Computed values

Compound, Functional, Ga–P distance to the 4 nearest P neighbors [Å], Harmonic gallium–phosphorus stretch constant for the 4 closest phosphorus atoms [eV/Å²]
GaP (gallium phosphide), HSE06, 2.37, 6.7